DFT results

formula, symmetry, case, theory, net cell magnetic moment change ΔM for one added C atom [Bohr magnetons]
GaTi8N4, "I4/m, #87", carbon interstitial (C_{i}), DFT-r2SCAN, 0.00